DFT results

Crystal  System  Theory  Remark  Result
aqueous cleavage of the Si-O bond of SiF2-O in the ring SiF2O(SiH2O)3 (a cluster model of SiO2) by HF2⁻  extra explicit waters: 3, etchant: 1 M, mechanism: associative  ωB97M-V/C-PCM//B3LYP-D4  this method missed its lab check  relative Gibbs energy of TS4 (Si-O bond breaking, 25 °C, separated reactants set to zero) 5.3 kJ mol⁻¹; relative Gibbs energy of the post-reaction complex (25 °C, separated reactants as zero) -12.0 kJ mol⁻¹
aqueous Ta-O scission with H₂SO₄ as the etching species (TaO(OH)₂-OTaO(OH)₂ cluster for Ta₂O₅)  with 3 extra waters treated explicitly, 1 mol L⁻¹ preassembled etchant, metal first coordinates the incoming group  ωB97M-V/C-PCM//B3LYP-D4  this method missed its lab check; includes the metal's uptake of water; the metal may hold too few waters; forms with a further bridge, which can be much lower, were left out  relative Gibbs energy of TS4 (Ta-O bond breaking, 25 °C, separated reactants set to zero) -117.6 kJ mol⁻¹; relative Gibbs energy of the post-reaction complex (25 °C, separated reactants as zero) -124.2 kJ mol⁻¹
aqueous Si etch reaction in which water assisted by NH2(CH2)2NH2 splits the Si-Si bond of the model cluster Si(SiH₃)F₂-SiH₃  extra explicit waters: 3, etchant: 1 M, mechanism: associative  ωB97M-V/C-PCM//B3LYP-D4  this method missed its lab check  ΔG_TS4 relative to the sum of the isolated reactants (H transfer, T = 25 °C) -3.5 kJ mol⁻¹; relative Gibbs energy of the post-reaction complex (25 °C, separated reactants as zero) -142.1 kJ mol⁻¹
aqueous reaction in which water, with help from H₃PO₄, splits the Si-N bond of SiH(NH₂)₂-NHSiH₃ (a molecular model of polysilazane or H-rich nitride)  extra explicit waters: 3, etchant: 1 M, mechanism: associative  PBE0-D3(BJ)/SMD//B3LYP-D4  this method missed its lab check; in ωB97M-V/SMD it lies below a neighboring minimum, so is no barrier from that side  ΔG_TS4 relative to the sum of the isolated reactants (H transfer, T = 25 °C) -49.3 kJ mol⁻¹; Gibbs energy of the sixth transition state relative to the separated reactants (H transfer, 25 °C) -35.0 kJ/mol; Gibbs energy of the seventh transition state relative to the separated reactants (H transfer, 25 °C) -27.4 kJ/mol
Si–O scission in SiGe oxide by F⁻(aq) (cluster model: SiF₃-OGe(OH)₃)  extra explicit waters: 3, etchant: 1 M, mechanism: associative  LC-ωPBE-D3(BJ)/SMD//B3LYP-D4  this method missed its lab check  relative Gibbs energy of TS4 (Si-O bond breaking, 25 °C, separated reactants set to zero) -2.3 kJ mol⁻¹; relative Gibbs energy of the post-reaction complex (25 °C, separated reactants as zero) -23.0 kJ mol⁻¹
the aqueous cleavage of the B-N bond of B(OH)2-NHSiH3 (a cluster model of SiBN) by F⁻  3 further explicit waters, etchant at 1 mol/L, associative path  ωB97M-V/SMD//B3LYP-D4  this method missed its lab check  relative Gibbs energy of TS4 (B-N bond breaking, 25 °C, separated reactants set to zero) 67.3 kJ mol⁻¹; relative Gibbs energy of the post-reaction complex (25 °C, separated reactants as zero) 11.1 kJ mol⁻¹
aqueous reaction Si(OH)₂F-NHSiH₃ + OH⁻ (Si–N scission, SiN_x cluster model)  extra explicit waters: 3, etchant: 1 M, mechanism: associative  ωB97M-V/C-PCM//B3LYP-D4  this method missed its lab check  relative Gibbs energy of TS4 (Si-N bond breaking, 25 °C, separated reactants set to zero) -0.5 kJ mol⁻¹; relative Gibbs energy of the post-reaction complex (25 °C, separated reactants as zero) -51.8 kJ mol⁻¹
aq. Br₂ oxidation of GaCl₂(H₂O)-AsH₂ (Ga-As bond, GaAs cluster model)  extra explicit H2O: 3, etchant: 1 mol/L, reaction type: multistep oxidation  PBE0-D3(BJ)/SMD//B3LYP-D4  this method missed its lab check; includes the metal's uptake of water; the metal may hold too few waters  Gibbs energy of the fourth transition state relative to the separated reactants (Ga-Br forms and As-Br breaks, 25 °C) -121.8 kJ/mol; Gibbs energy of the fourth intermediate relative to the separated reactants (with the bond whole and a new group other than water on the metal after the oxidant has split, 25 °C) -127.3 kJ/mol; Gibbs energy of the fifth intermediate relative to the separated reactants (with the bond whole and a new group other than water on the metal after the oxidant has split, 25 °C) -157.8 kJ/mol; Gibbs energy of the sixth transition state relative to the separated reactants (As-Br forms and H transfer, 25 °C) -128.3 kJ/mol; Gibbs energy of the sixth intermediate relative to the separated reactants (with the bond whole and a new group other than water on the metal after the oxidant has split, 25 °C) -160.2 kJ/mol; Gibbs energy of the seventh transition state relative to the separated reactants (Ga-As breaks, 25 °C) -132.7 kJ/mol
breaking of the Si-O bond in a cluster model of SiO₂, Si(OH)F₂-OSiH₃, on reaction with HF₂⁻ in the aqueous phase  extra explicit waters: 3, etchant: 1 M, mechanism: associative  PBE0-D3(BJ)/SMD//B3LYP-D4  this method missed its lab check  relative Gibbs energy of TS4 (Si-O bond breaking, 25 °C, separated reactants set to zero) 14.3 kJ mol⁻¹; relative Gibbs energy of the post-reaction complex (25 °C, separated reactants as zero) -11.3 kJ mol⁻¹
hydrolytic cleavage of the indium–arsenic bond of the InAs model compound In(OH)₂(H₂O)-AsH₂ facilitated by aqueous NH₃  3 additional explicit water molecules, 1 M etchant, pathway in which the metal first binds the incoming group  LC-ωPBE-D3(BJ)/SMD//B3LYP-D4  this method missed its lab check; in ωB97M-V/SMD it lies below a neighboring minimum, so is no barrier from that side; includes the metal's uptake of water; the metal may hold too few waters  relative Gibbs energy of TS4 (In-As bond breaking, 25 °C, separated reactants set to zero) 30.0 kJ mol⁻¹
aqueous reaction SiF₃-N(SiH₃)₂ + NH₂O⁻ (Si–N scission, SiN_x cluster model)  extra explicit waters: 3, etchant: 1 M, mechanism: associative  r²SCAN-D4/SMD//B3LYP-D4  this method missed its lab check  Gibbs free energy of TS4 (Si–O bond formation) relative to the separated reactants at 25 °C -43.2 kJ mol⁻¹; Gibbs free energy of the fourth intermediate (adduct) relative to the separated reactants at 25 °C -60.5 kJ mol⁻¹; free energy of the fifth transition state (hydrogen transfer) with respect to the isolated reactants at 25 °C -55.7 kJ mol⁻¹; free energy of intermediate 5 (adduct) at 25 °C with respect to the separated reactants -61.3 kJ mol⁻¹; relative Gibbs energy of the post-reaction complex (25 °C, separated reactants as zero) -94.4 kJ mol⁻¹
breaking of the Si-O bond in a cluster model of SiO₂, Si(OH)F₂-OSiH₃, on reaction with H₂F₃⁻ in the aqueous phase  extra explicit waters: 3, etchant: 1 M, mechanism: associative  ωB97M-V/C-PCM//B3LYP-D4  this method missed its lab check; in ωB97M-V/SMD it lies below a neighboring minimum, so is no barrier from that side  ΔG_TS4 relative to the sum of the isolated reactants (H transfer, T = 25 °C) -16.5 kJ mol⁻¹